compound  symmetry  system  functional  remark  result
IrSi  Pnma  Zn incorporated on the Ir sublattice, chemical potentials bounded by the elemental phases or spontaneous vacancy formation, competing compounds not considered  optB86b-vdW on r2SCAN geometries  not checked against measurements  solution energy (Ir-rich, Zn from bulk Zn) 0.84 eV; solution energy (Si-rich, Zn from bulk Zn) -0.46 eV
V_O near the SiO2/4H-SiC interface, polar (0001) and (000-1) faces  -  3.1 Å into the amorphous SiO2 from interface 1, the Si face, (0001), of 4H-SiC against SiO2, total charge 0, reaction: Si-Si + NH3 → Si-NH2 + H-Si  r2SCAN  one path at one site in one model; the bonds that change differ from those named; an end point may not be fully relaxed; the products have a lower arrangement; not checked against measurements  energy of the final state relative to the neutral site alone and NH3 in the gas -0.24 eV